Compound & Space group & System & Theory & Remark & Energy of substitution [eV] \\
\hline
monoclinic BaP2Pt & P2/m, #10 & Pd_Pt, substituted fraction x = 1/8 & r²SCAN & - & 0.54 \\
cristobalite-type germanium(IV) oxide & P4_12_12, #92 & Ti_Ge, substituted fraction x = 1/8 & GGA-PBEsol & - & -3.92 \\
wurtzite-kesterite Ag2S4SiZn & - & Cl_S (site 2 of 4), substituted fraction x = 1/16 & r2SCAN+D3(BJ) & - & 1.81 \\
tetragonal Cu6InO8 & I4/mmm, #139 & N_O, substituted fraction x = 1/16 & HSE & - & 3.23 \\
orthorhombic Au4GaGe3La2 & C222, #21 & Sn_Ge (4-fold site), substituted fraction x = 1/9 & GGA-PBEsol & - & 0.01 \\
cubic H6IrMgNa & F-43m, #216 & Mn_Ir, substituted fraction x = 1/4 & SCAN & doubtful: it includes the strain energy of another functional's geometry & 3.34 \\
trigonal Pt3Se7TeZr & P3m1, #156 & P_Se (site 7 of 7), substituted fraction x = 1/21 & rVV10 & - & 0.13 \\
tetragonal Pt2SSe & P-4m2, #115 & O_S, substituted fraction x = 1/8 & r²SCAN & - & 0.89 \\
Hf3Ge2 & P4/mbm & Ti substituting for Ge, 1 in 12 & r²SCAN & - & 2.71 \\
orthorhombic PbB4O7 (lead tetraborate) & Pmn2_1, #31 & Ga_Pb, substituted fraction x = 1/4 & DFT-LDA & doubtful: it includes the strain energy of another functional's geometry & 1.50 \\
monoclinic BaO8P2Si & C2/m, #12 & S_O (4-fold site), substituted fraction x = 1/24 & GGA-PBEsol & - & 3.37 \\
tetragonal AgAu6 & P4/mmm, #123 & Zn_Ag, substituted fraction x = 1/4 & AM05 & doubtful: it includes the strain energy of another functional's geometry & -0.41 \\